DFT results

r²SCAN run on LaB3O6 (C2/c), In replacing B (3-fold site), 1 in 12 (remark: doubtful: the cell isn't fully relaxed) finished: substitution energy E_sub = 4.2 eV
PET-MAD-S 1.6 (machine-learned potential) run on Zr6ZnN (P-1), Nb replacing Zr (13-fold site), 1 in 18 finished: substitution energy E_sub = 0.5 eV
r²SCAN+SOC run on rhombohedral LaCuO3, Re replacing Cu, 1 in 8 (remark: doubtful: it includes the strain energy of another functional's geometry) finished: substitution energy E_sub = -4.9 eV
MACE-MPA-0 (machine-learned potential) run on MgCd4SeTe4 (Cm), S replacing Te (site 3 of 4), 1 in 12 finished: substitution energy E_sub = -0.6 eV
SevenNet-l3i5+D3(BJ) (machine-learned potential) run on In3Ga2N5 (I-4m2), Cd replacing In (site 2 of 2), 1 in 15 finished: substitution energy E_sub = 1.4 eV
PET-MAD-S 1.6 (machine-learned potential) run on CaLaPd5P2 (P4/mmm), Y replacing La, 1 in 4 finished: substitution energy E_sub = 0.1 eV
PBEsol run on Zr3NiO (Cmcm), Ge replacing Ni, 1 in 6 finished: substitution energy E_sub = -0.5 eV
HSE06 run on L12 Pt3Sn, Ge replacing Sn, 1 in 8 (remark: doubtful: it includes the strain energy of another functional's geometry) finished: substitution energy E_sub = 0.8 eV
PBEsol run on MgHf2C (R3m), Cl replacing C, 1 in 7 finished: substitution energy E_sub = 1.4 eV
LDA run on MoCuAl4 (P4/mmm), Co replacing Cu, 1 in 4 finished: substitution energy E_sub = -0.2 eV
optB88-vdW run on Mo3Al8 (C2/m), Ag replacing Al (site 4 of 4), 1 in 24 (remark: doubtful: it includes the strain energy of another functional's geometry) finished: substitution energy E_sub = 2.1 eV
PET-OMat-S (machine-learned potential) run on Sc3SiC (Pm-3m), Ge substituting for Si, 1 in 7 finished: substitution energy E_sub = -0.3 eV
PBEsol run on ScRhNiSi3 (C2/m), Ga replacing Si (3-fold site), 1 in 24 finished: substitution energy E_sub = 0.3 eV
HSE06+D3(BJ) run on InSiS3 (P-31m), Al replacing Si, 1 in 6 (remark: doubtful: it includes the strain energy of another functional's geometry) finished: substitution energy E_sub = 0.5 eV
PBEsol run on MgY2Ag (Fm-3m), Pt substituting for Ag, 1 in 8 finished: substitution energy E_sub = -1.8 eV
r²SCAN+D3(BJ) run on Sn5S8Se2 (P-3m1), Ge replacing Sn (site 1 of 3), 1 in 15 finished: substitution energy E_sub = 1.0 eV
PBEsol run on B2 CoAl (Pm-3m), Ta substituting for Co, 1 in 16 finished: substitution energy E_sub = 3.1 eV
HSE06 run on A15 Ta3Au (Pm-3n), Be substituting for Au, 1 in 8 finished: substitution energy E_sub = -0.1 eV
PET-OMAD-S (machine-learned potential) run on Au6Si (P4/mmm), Pt replacing Au (site 2 of 3), 1 in 24 finished: substitution energy E_sub = 0.3 eV
LDA run on ZrMo3S5Te3 (P3m1), P substituting for S (site 4 of 5), 1 in 20 (remark: doubtful: it includes the strain energy of another functional's geometry) finished: substitution energy E_sub = 2.0 eV
SevenNet-l3i5 (machine-learned potential) run on ScInAlN3 (P3m1), Pb replacing In (site 1 of 2), 1 in 6 finished: substitution energy E_sub = 1.6 eV
PBEsol run on Au2Ag5Zn4 (C2/m), Ga replacing Zn (next to 7 Ag, 2 Au and 3 Zn), 1 in 12 finished: substitution energy E_sub = 0.1 eV
GAM run on Zn6SeTe5 (Pmm2), Al replacing Zn (site 1 of 4), 1 in 12 (remark: doubtful: it includes the strain energy of another functional's geometry) finished: substitution energy E_sub = 1.9 eV
r²SCAN+D3(BJ)+SOC run on KLi2AcBi2 (P-3m1), Cd replacing Li, 1 in 8 (remark: doubtful) finished: substitution energy E_sub = 1.2 eV
BEEF-vdW run on W3Mo (Fm-3m), Ta substituting for W (next to 8 W), 1 in 24 (remark: doubtful: it includes the strain energy of another functional's geometry) finished: substitution energy E_sub = -0.4 eV
TM run on D0a NbPt3, Pd replacing Pt (site 2 of 2), 1 in 24 (remark: doubtful: it includes the strain energy of another functional's geometry) finished: substitution energy E_sub = 0.2 eV
TM run on ScRuPtSn (I-4m2), Sb replacing Sn, 1 in 8 (remark: doubtful: it includes the strain energy of another functional's geometry) finished: substitution energy E_sub = 0.3 eV
SG4 run on CdZnSSe (P-4m2), P replacing S, 1 in 8 finished: substitution energy E_sub = 2.2 eV
vdW-DF2 run on PtPd3Te8 (P-3m1), In replacing Pd (site 2 of 2), 1 in 9 (remark: doubtful: it includes the strain energy of another functional's geometry) finished: substitution energy E_sub = 0.3 eV
r²SCAN run on Ca3PdGa3Ge2 (P31m), Al substituting for Ge, 1 in 6 finished: substitution energy E_sub = 1.1 eV
BEEF-vdW run on NbRu2Al (Fm-3m), Cr substituting for Al, 1 in 8 (remark: doubtful: it includes the strain energy of another functional's geometry) finished: substitution energy E_sub = 2.5 eV
PBEsol run on CuInSi2O6 (R3), B replacing Si (site 1 of 2), 1 in 8 finished: substitution energy E_sub = 3.0 eV